crystal  space group  system  theory  remark  result
Lu5Pb3  P63/mcm  r2SCAN structure  r2SCAN + Boltzmann transport with a constant relaxation time  this method missed its lab check on Hall coefficients for a constant mean free path  weak-field ordinary Hall coefficient at 295 K with the magnetic field along the a axis -18.5 ×10⁻¹⁰ m³/C; initial slope dρ_H/dB of the ordinary Hall resistivity at 295 K for B ∥ c (negative if electron-like) 1.48 ×10⁻¹⁰ m³/C; ordinary RH at 295 K (low-field limit, directional average, negative if electron-like) -11.8 ×10⁻¹⁰ m³/C
wurtzite GaN  P63mc  Ge on N's site, charge 0, spin 1/2, about C1 symmetry  HSE06 hybrid DFT  -  total spin population on the Ga atoms 0.25 electrons; total spin population on the Ge atoms 0.40 electrons; total spin population on the N atoms 0.35 electrons
monoclinic hafnium(IV) oxide  -  arsenic-on-oxygen substitution, O site, CN = 4 (Hf), d_avg = 2.20 Å, M = 0 μB (q = +3), 1 μB (q = +2), metastable at q = +2  r2SCAN meta-GGA  it has rearranged away from the named sites; one charge is never the lowest (negative U); such values missed their lab check  energy released on relaxing charge state +3 from the equilibrium geometry of charge state +2 to its own 1.83 eV; HR factor, q = +3, starting at the q = +2 geometry 46; ħω_eff, charge state q = +3, along the +3/+2 configuration coordinate 36 meV; ħω_eff, charge state q = +2, along the +3/+2 configuration coordinate 24 meV
SiH3F(ads) → SiH2F(ads) + H(ads) on Si-terminated TaSi2(10-12)  -  -  rev-vdW-DF2  not checked against measurements  ΔEr (each adsorbed species calculated separately) -0.25 eV
aqueous half-reaction [Ir(NH3)4(H2O)2]⁴⁺ + e⁻ ⇌ [Ir(NH3)4(H2O)2]³⁺  -  -  LC-ωPBE-D3(BJ)/SMD//B3LYP-D4 with no outer waters and a literature proton hydration energy  the same calculation in ωB97M-V/SMD missed its lab check; the method's mean absolute error on like measurements is 0.44 V  E° vs SHE 2.82 V
(100)-oriented Si0.5Ge0.5 with a 2×1 surface whose dimer atoms each carry one Cl  -  etch step (*Ge)(*Si)(*SiCl)GeCl + HCl(g) → (*Ge)(*Si)GeCl2 + *SiHCl (HCl breaking the Ge-Si dimer bond), at the Ge that starts bonded to Cl at 2.16, Si at 2.41, Si at 2.47 and Ge at 2.44 Å, whose 2.47 Å bond breaks, 1.22 nm² cell  HSE06-D3(BJ)//r2SCAN+rVV10  not checked against measurements; one random arrangement of the alloy  E_ads = E(surface + reactant) − E(surface) − E(reactant) -0.18 eV; relative energy of the product (separated reactants = 0) 0.10 eV
formation of SiF2(NH2)(OP(O)(OH)2) and NH3 from SiF2(NH2)2 and H3PO4 in water  -  1 molar in pure water, molecules treated as undissociated, explicit solvent omitted  ωB97M-V/C-PCM//B3LYP-D4  checked against only a few measurements  free-energy change ΔG from reactants to products at 25 °C -29.1 kJ mol⁻¹
Ir ad-cluster of 6 atoms on Co(0001)  -  lowest-energy structure found, unreacted with the surface  RPBE  the same calculation in r2SCAN+rVV10 missed its lab check; a larger cell may hold a lower, longer shape; rests on an intact structure that is metastable against reacting with the surface  E_detach (one atom to an isolated adatom) 1.54 eV; energy required to break up into separate 4- and 2-atom clusters on the surface 1.94 eV
hexagonal aluminium nitride (AlN)  P6_3mc  wurtzite, uniaxial tension along [0001], all other stress components relaxed  r2SCAN meta-GGA  this method missed its lab check  ideal tensile strength (first maximum of the true stress) 42.7 GPa; σ_ideal/E 0.124
wz-GaN with Sc on 50% of all cation sites, added plane by plane to adjacent (0001) layers  -  Ga24Sc24N48 cell at its equilibrium lattice parameters  DFT (PBEsol)  the same calculation in r2SCAN+rVV10 missed its lab check  electronic dielectric constant in the basal plane 6.53; ε∞,∥ 6.52
GaN, layered hexagonal, buckling suppressed by constraint, Lu dopant on 8.33% of cation sites  -  fully relaxed Ga44Lu4N48 supercell, one special quasi-random structure  r2SCAN meta-GGA  not checked against measurements  ΔE vs. wurtzite (B4) 422.8 meV per formula unit
the Σ27 (552)[1-10] symmetric tilt grain boundary in CsCl-type NiAl  -  -  r2SCAN meta-GGA  not checked against measurements  excess energy of the grain boundary per unit area 1.394 J m-2; excess volume per area, ΔV/A 0.32 Å